1. AuGa (space group Pnma), (110) surface, 7.8 Å film: PBEsol (remark: doubtful) near-Fermi-level density of states (DOS, window half-width ≈ 0.2 eV) 0.303 states/eV per atom
2. Ir3Rh5Co8 (space group P3m1, trigonal): HSE06 (remark: doubtful: the cell isn't fully relaxed) E_f -0.09 eV atom⁻¹